Q: What does r²SCAN give for Hf4Zr4Ir4CoNi3 in P-43m, cubic?
A: The density of states within about 0.4 eV of the Fermi level is 0.748 states/eV per atom, the spin polarisation near the Fermi level is 2.04 %, the largest spin moment on one atom is 1.750 μB and the energy of mixing from HfZrIrCo and HfZrIrNi in the F-43m structure is 1.160 meV/atom.

Task: estimate the HSE06 result for a neutral Sn vacancy in SrSn2Te3 in P-3m1 (24-atom cell).
Answer: calculated widest gap near the Fermi level 1.228 eV and calculated gap between filled and empty levels 0.176 eV

Task: estimate the HSE06 result for Y3Sc2Sb3 in P6_3/mcm, hexagonal.
Answer: density of states within about 0.4 eV of the Fermi level 0.606 states/eV per atom

Task: estimate the r2SCAN+D3(BJ)-ATM result for the (001) surface of Mg2GeO4 in Fddd (13.5 Å film).
Answer: surface energy 1.33 J/m²

Q: What does WC give for PdSiGe2P2 in P1?
A: The density of states within about 0.4 eV of the Fermi level is 0.138 states/eV per atom.

Q: What does M08-SO give for Pd_Si in Mg2SiO4 in P-3m1, trigonal (1 in every 6 substituted)?
A: The calculated gap between filled and empty levels is 6.382 eV.

Q: What does r2SCAN+D3(BJ) give for In substituting for Sc (site 2 of 2) in Sc6SiSe3S2 in C2/m (1 in 18) (remark: doubtful: it includes the strain energy of another functional's geometry)?
A: The substitution energy is 3.66 eV.

Task: estimate the HSE06 result for a (110)-oriented surface of TiPt2Al in P4/mmm, tetragonal (4.0 Å thick layer).
Answer: calculated band gap 0.00 eV

Task: estimate the HSE06 result for Lu_Sc in Sc2NiAl8 in P4/mmm, tetragonal (1 in every 8 substituted).
Answer: substitution energy 0.25 eV

Task: estimate the r2SCAN+SOC result for P_Te (site 1 of 2) in Sc6As2Te3Se in P-1, triclinic (1 in every 9 substituted) (remark: doubtful: it includes the strain energy of another functional's geometry).
Answer: substitution energy -0.78 eV

Task: estimate the GGA-PBEsol result for the (100) surface of GaAl2As3 in Pmn21 (8.0 Å film).
Answer: ionization energy 5.27 eV

Q: What does GGA-PBEsol give for CaNbB4 in P6/mmm?
A: The density of states within about 0.2 eV of the Fermi level is 0.312 states/eV per atom, the shear modulus (Hill average) is 189.9 GPa, the Young's modulus (Hill average) is 429.9 GPa, the elastic constant C11 is 509.8 GPa, the elastic constant C12 is 53.36 GPa and the elastic constant C13 is 69.62 GPa.

Q: What does BEEF-vdW give for neutral V_Cs in CsGdS2 in P6_3/mmc, hexagonal (32-atom cell, chemical potentials of the pure elements) (remark: doubtful: it includes the strain energy of another functional's geometry)?
A: The formation energy is 2.92 eV.

Task: estimate the HSE06 result for a (110)-oriented surface of Fe2Co in I4/mmm, tetragonal (5.9 Å thick layer) (remark: doubtful: it includes the strain energy of another functional's geometry).
Answer: surface energy 2.56 J/m²

Task: estimate the r²SCAN result for W_Mg in antifluorite Mg2C (1 in every 32 substituted) (remark: doubtful: the moment doesn't fit the electron count, so bands are partly filled on this k-mesh).
Answer: net spin moment of the cell 2.9 μB and largest spin moment on one atom 0.939 μB

Q: What does HSE06 give for the (110) surface of RuZn4 in I4/m (4.4 Å film) (remark: doubtful: it includes the strain energy of another functional's geometry)?
A: The surface energy is 1.06 J/m².

Q: What does rev-vdW-DF2 give for neutral Ga_As in In3GaP3As in Amm2, orthorhombic (32-atom cell, chemical potentials of the pure elements) (remark: doubtful: it includes the strain energy of another functional's geometry)?
A: The formation energy is 1.76 eV.

Q: What does GGA-PBEsol give for In6Al2Sb3P3As2 in Cm, monoclinic?
A: The formation energy is -0.14 eV per atom.

Q: What does r²SCAN give for Sb substituting for Ge in TiIrGe in P-62c (1 in 12)?
A: The substitution energy is 0.61 eV.

Q: What does HSE06 give for Fe_Rh in YbRh2Si2 in I4/mmm, tetragonal (1 in every 10 substituted) (remark: doubtful)?
A: The density of states within about 0.4 eV of the Fermi level is 0.295 states/eV per atom.

Q: What does rVV10 give for Zr2TiS3Se3 in Cm, monoclinic?
A: The lowest optical phonon at the zone centre (negative if imaginary) is -84.58 cm⁻¹.

Q: What does r2SCAN+SOC give for a (101)-oriented surface of Ir2PdGa3 in P4/mmm, tetragonal (11.2 Å thick layer)?
A: The work function is 4.33 eV.

Task: estimate the r²SCAN result for a (110) surface slab of TiNiGe (about 8 Å thick, orientation given in the ordered crystal's axes, with tin in place of the outermost germanium).
Answer: density of states within about 0.2 eV of the Fermi level 0.505 states/eV per atom

Task: estimate the HISS+SOC result for the (11-20) surface of HgZn2S2Se in P3m1 (6.0 Å film).
Answer: electron affinity 3.72 eV

Task: estimate the CAM-B3LYP result for neutral Zn_Mg (site 2 of 3) in Mg3CdZn4O8 in P3m1, trigonal (48-atom simulation cell).
Answer: calculated widest gap near the Fermi level 5.138 eV and calculated gap between filled and empty levels 5.138 eV

Task: estimate the TM result for Se_Te in Hf6NiTe2 in P31m, trigonal (1 in every 6 substituted).
Answer: density of states within about 0.4 eV of the Fermi level 0.638 states/eV per atom

Q: What does HSE06 give for the (010) surface of In2Al2PSb3 in Cm (6.6 Å film)?
A: The surface energy is 0.58 J/m².

Q: What does LDA give for Li substituting for Ir in IrAl3 in P63/mmc (12.5% Li)?
A: The density of states within about 0.4 eV of the Fermi level is 0.271 states/eV per atom.

Task: estimate the GGA-PBEsol result for a (10-10)-oriented surface of LaNi3Si2 in P6_3/mmc, hexagonal (10.2 Å thick layer).
Answer: surface energy 2.06 J/m²

Q: What does LDA give for RbZnP in P6_3/mmc, hexagonal?
A: The calculated band gap is 0.45 eV.

Task: estimate the SOGGA result for an atomically thin sheet of ordered MoS0.5Te1.5 (remark: doubtful).
Answer: electron affinity 4.17 eV

Task: estimate the LDA result for a (11-20) film of Y4C2Te (about 7 Å thick (on the ordered crystal's own axes), with Se for the outermost Te).
Answer: work function 2.95 eV